Computed values

Crystal  Space group  lab value  Method  Remark  Formation energy [eV/atom]
Sc₂YLaO₆  Pm  -  SCAN  doubtful: it includes the strain energy of another functional's geometry  -3.8
PbCu₂P₂Cl₂  Fmm2  -  PET-OMAD-S (machine-learned potential)  doubtful: it includes the strain energy of another functional's geometry  -0.2
Hf₃Si₂  P4/mbm  -  GGA-PBEsol  doubtful: it includes the strain energy of another functional's geometry  -0.9
niobium phosphide  I4₁md  -  RPBE  -  -1.0
NbTiN₂  P4/mmm  -  PET-MAD-S 1.6 (machine-learned potential)  -  -1.6
CoPtSi4  R-3m  -  SCAN  doubtful: it includes the strain energy of another functional's geometry  -0.5
SnHg₅  R32  -  r2SCAN+SOC  doubtful: it includes the strain energy of another functional's geometry  0.1
AlTlHfAs₂  P4̄m2  -  GGA-PBE  -  -0.2
CdPbTeSe  P-6m2  -  rev-vdW-DF2  -  -0.3
PbSi₂  P3m1  -  DFT-LDA  -  0.3
Ni2GeSi  P21/c  -  DFT-LDA  doubtful: it includes the strain energy of another functional's geometry  -0.5
mercuric sulfide  P6₃mc  HgS (α (cinnabar), P3121): formation enthalpy -58.2 kJ/mol (298 K)  GGA-PBE  -  -0.2
Zr3GeO8  C2/m  -  MS2  doubtful: it includes the strain energy of another functional's geometry  -3.1
WVS4  P-6m2  -  PBE+D3(BJ)  -  -1.0
tin(II) telluride  P6̄m2  SnTe (NaCl structure (B1), Fm-3m): formation enthalpy -61.2 kJ/mol (298 K)  SevenNet-l3i5 (machine-learned potential)  -  -0.2
ZrHfSr₂O₆  I4/m  -  SevenNet-0 (machine-learned potential)  -  -3.3